Simulation summary

- gaseous Nb(vinyl)Cl4, name: tetrachloro(vinyl)niobium: binary-encounter-Bethe (BEB) theory on Hartree-Fock orbitals with an ωB97M-V threshold (remark: not checked against measurements; Hartree-Fock's electronic state may differ from DFT's) k_iz (Maxwellian, T_e = 2 eV) 3e-16 m³/s, k_iz (Maxwellian, T_e = 3 eV) 3.1e-15 m³/s, k_iz (Maxwellian, T_e = 5 eV) 2.3e-14 m³/s, k_iz (Maxwellian, T_e = 10 eV) 1.3e-13 m³/s
- the gas-phase dissociative ionization e⁻ + GaMe(dmae) → Ga(dmae)⁺ + CH3 + 2 e⁻, dmae: 2-dimethylaminoethoxo: PBE0-D3(BJ)//ωB97X-D3(BJ) (remark: not checked against measurements) thermochemical threshold at 0 K 8.54 eV
- Rh, Mn substitutional (Mn_Rh): r²SCAN site-projected magnetic moment at the solute, μ_solute 3.6 μ_B, defect-induced magnetic moment change ΔM 2.0 μ_B
- aqueous-phase H2O2/NH3 oxidation of the Si–Si bond in a Si(OH)3-SiH3 cluster representing silicon, 3 additional explicit water molecules, 1 M preassociated etchant, stepwise oxidation: ωB97M-V/C-PCM//B3LYP-D4 (remark: this method missed its lab check) ΔG of the reactant complex vs. separated reactants (25 °C) 26.3 kJ/mol, Gibbs free energy of the first transition state (Si-O bond formation) relative to the separated reactants at 25 °C 55.0 kJ/mol, free energy ΔG of the reaction intermediate referenced to infinitely separated reactants (adduct, 25 °C) 35.7 kJ/mol, TS2 free energy relative to the sum of the isolated reactants (Si-O forms as Si-Si and O-O break with H transfer, T = 25 °C) 53.3 kJ/mol, ΔG(separated reactants → product complex) at 25 °C -524.7 kJ/mol
- tetragonal WSi2 (#139), r2SCAN-relaxed structure: PBEsol + Boltzmann transport with a constant mean free path (remark: not checked against measurements) transverse orbital magnetoresistance Δρ/ρ at Bλ = 100 T nm (averaged over three axes) 0.39 %, transverse orbital magnetoresistance Δρ/ρ at Bλ = 1000 T nm (averaged over three axes) 25 %, longitudinal orbital MR ratio [ρ(B) − ρ(0)]/ρ(0) at Bℓ = 100 T nm, three-axis mean 0.012 %, longitudinal orbital MR ratio [ρ(B) − ρ(0)]/ρ(0) at Bℓ = 1000 T nm, three-axis mean 0.54 %
- polar orthorhombic (Pca21) Hf0.5Zr0.5O2 with La on 6.25% of the cation sites, Ga on 6.25% of the cation sites and compensating vacancies on 3.12% of the O sites, stress-free, one quasi-random Hf14Zr14La2Ga2O62 cell: r²SCAN mean static dielectric constant at fixed strain 23.9, low-frequency dielectric constant along [100], the long axis, at constant strain 21.8, static relative permittivity ε_r along the b axis at constant strain 23.9, static dielectric constant parallel to the polarization axis c at constant strain 25.9
- the gas-phase reaction TaI4 → TaI3 + I: ωB97M(2)//PBE0-D3(BJ) bond dissociation enthalpy at 298 K 308.3 kJ/mol
- charge-compensated Zn-doped tetragonal ZrO2 (P42/nmc) with Zn on 3.12% of cation sites and vacancies on 1.56% of O sites, lattice-matched to the polar phase's (001) plane under 0% biaxial strain, own minimum-energy orientation, cation disorder from a single Zr31ZnO63 SQS: r2SCAN+rVV10 (remark: not checked against measurements) calculated band-gap energy (counting any defect levels) 4.41 eV
- PdTe2 (P-3m1): r²SCAN (remark: without dispersion, so weakly bound layers or chains may lie too far apart) lattice constant a 4.069 angstrom, lattice parameter c 5.241 angstrom [measured: a = 4.028 Å (Cd(OH)2 (C6) type)]
- *NH3 + *O → *NH2 + *OH on Ir(211): harmonic transition-state theory on r2SCAN+rVV10//rev-vdW-DF2 (remark: the same calculation in rev-vdW-DF2 missed its lab check on barriers; the barrier may be too low, as DFT didn't follow the whole path) log10 of the forward rate constant in site⁻¹ s⁻¹ at 200 °C and unit coverages 4.2, log10 of the forward rate constant in site⁻¹ s⁻¹ at 300 °C and unit coverages 5.6, log10 of the forward rate constant in site⁻¹ s⁻¹ at 400 °C and unit coverages 6.6, base-10 logarithm of the per-site reverse rate constant in s⁻¹ at 300 °C and unit coverages 2.6
- polar o-HfO2 with 6.25% of the cations replaced by Ce, ε = -2% (biaxial), (001) film, Hf30Ce2O64 SQS supercell, uniform P reversal, spacer and polar layers trading places: r2SCAN+rVV10 (remark: this method missed its lab check; real films switch at far lower fields) E_c (intrinsic, max. path slope, forward) 18.0 MV/cm, intrinsic coercive field from the maximum slope of the switching path, backward 17.8 MV/cm
- interstitial F in non-crystalline Ga-Zn oxide of metal ratio Ga:Zn = 5:1, fluoride site at q = -1, F–Ga bond lengths 1.96 and 2.06 Å, Fermi level at the CBM, referenced to ½F2: HISS (remark: a learned potential made the glass; not checked against measurements; one site in one model) E_f (q = -1) -4.49 eV
- hafnium zirconium oxide (HfZrO4) (#65), Y dopant on a Zr site (Y_Zr): HSE06 nearest-neighbour Y–O distance, charge state +1 2.11 angstrom, displacement of Y from the lattice site in charge state +1 0.38 angstrom, nearest-neighbour Y–O distance, charge state -1 2.21 angstrom, displacement of Y from the lattice site in charge state -1 0.01 angstrom
- gaseous triethylgallium (GaEt3), C atom (bonded to 2 H, C and Ga; one of 3 alike), isolated molecular species: r2SCAN ΔSCF on r2SCAN+rVV10 geometries (remark: its lab check passed, but lacked some of these elements) carbon 1s ionisation energy referred to the vacuum level and calibrated against one measured line 289.48 eV, C 1s core-level shift with respect to C bound to 4 H atoms in gaseous CH4 -1.36 eV, initial-state contribution to the carbon 1s chemical shift from carbon with 4 bonded hydrogen neighbours in CH4 vapour 0.01 eV, final-state relaxation contribution to the C 1s chemical shift from carbon bonded to 4 hydrogen atoms in the free CH4 molecule -1.37 eV
- amorphous In2O3, O atom (bonded to 4 In; 3.09 Å from the defect) at an O vacancy (charge +2; the missing O was bonded to 3 In; nearest metals In at 2.5 Å, In at 2.9 Å, In at 3.2 Å, In at 3.6 Å and In at 3.8 Å): LAK on r2SCAN geometries (remark: such values missed their lab check; a learned potential made the glass; includes a lasting rearrangement of the glass) ¹⁷O QCC (C_Q) 1.67 MHz
- BCl3 on a-SiO2 with 2.1 OSiMe3 and 2.1 OH per nm², associative (non-dissociative) adsorption at 0.69 nm⁻²: r2SCAN+rVV10 (remark: distant slab atoms move, so it may depend on the cell's size; one small patch, and a learned potential made the glass; the surface is metastable, as it has a lower form; at best metastable, as a reacted form is lower in r2SCAN+rVV10) deformation energy of the surface 0.44 eV, E(adsorbate in adsorbed geometry) − E(relaxed free adsorbate) 1.09 eV, ΔE_int of the deformed adsorbate and slab -2.25 eV, ΔE_c,nl on adsorption (nonlocal dispersion term) -0.42 eV, ΔE_ZPE on adsorption 0.03 eV, highest harmonic vibrational frequency of the adsorbate 804 1/cm